Simulation summary

According to r²SCAN+rVV10, Sr$_3$SnCl$_8$ (I4/mmm) has a field gradient Vzz (Sn) of 0.062 ×10²¹ V/m², a field gradient's asymmetry (Sn) of 0.00, a field gradient Vzz (Cl) of 2.54 ×10²¹ V/m², a field gradient's asymmetry (Cl) of 0.03, a quadrupole coupling size (Cl) of 5.01 MHz and a highest NQR line (Cl) of 2.51 MHz.
At the r2SCAN meta-GGA level, K$_2$PtH$_2$F$_8$ (P2$_1$/c) shows a field gradient Vzz (K) of -1.30 ×10²¹ V/m², a field gradient's asymmetry (K) of 0.31, a quadrupole coupling size (K) of 1.89 MHz, a highest NQR line (K) of 0.960 MHz, a field gradient Vzz (H) of 3.21 ×10²¹ V/m² and a field gradient's asymmetry (H) of 0.02.
According to r2SCAN meta-GGA, Co$_2$SnAs (P2$_1$/c) has a field gradient Vzz (Sn) of -10.5 ×10²¹ V/m², a field gradient's asymmetry (Sn) of 0.79, a field gradient Vzz (As) of -9.98 ×10²¹ V/m², a field gradient's asymmetry (As) of 0.17, a quadrupole coupling size (As) of 75.1 MHz and a highest NQR line (As) of 37.7 MHz.
According to r2SCAN meta-GGA, UCu$_2$Ge$_2$ (I4/mmm) has a field gradient Vzz (Cu) of -1.37 ×10²¹ V/m², a field gradient's asymmetry (Cu) of 0.44, a quadrupole coupling size (Cu) of 7.28 MHz, a highest NQR line (Cu) of 3.76 MHz, a field gradient Vzz (Ge) of 8.80 ×10²¹ V/m² and a field gradient's asymmetry (Ge) of 0.10.
At the r²SCAN+rVV10 level, Ti(IO$_3$)$_2$F$_2$ (P2$_1$) shows a field gradient Vzz (Ti) of -1.93 ×10²¹ V/m², a field gradient's asymmetry (Ti) of 0.95, a quadrupole coupling size (Ti) of 11.6 MHz and a highest NQR line (Ti) of 2.24 MHz.
At the r²SCAN+rVV10 level, La$_3$MgN (Pm-3m) shows a field gradient Vzz (La) of -28.5 ×10²¹ V/m², a field gradient's asymmetry (La) of 0.00, a quadrupole coupling size (La) of 142 MHz, a highest NQR line (La) of 30.4 MHz, a field gradient Vzz (Mg) of 0.00 ×10²¹ V/m² and a field gradient Vzz (N) of 0.00 ×10²¹ V/m².
At the r²SCAN+rVV10 level, ordered ZnSnAs$_{1.5}$P$_{0.5}$ (C2) shows a field gradient Vzz (Zn) of -1.55 ×10²¹ V/m², a field gradient's asymmetry (Zn) of 0.10, a quadrupole coupling size (Zn) of 4.58 MHz, a highest NQR line (Zn) of 1.37 MHz, a field gradient Vzz (Sn) of -0.86 ×10²¹ V/m² and a field gradient's asymmetry (Sn) of 0.10.
According to r²SCAN+U, CaCuGe$_2$O$_6$ (C2/c) has a field gradient Vzz (Ca) of -2.03 ×10²¹ V/m², a field gradient's asymmetry (Ca) of 0.89, a quadrupole coupling size (Ca) of 2.00 MHz, a highest NQR line (Ca) of 0.393 MHz, a field gradient Vzz (Cu) of 16.2 ×10²¹ V/m² and a field gradient's asymmetry (Cu) of 0.08.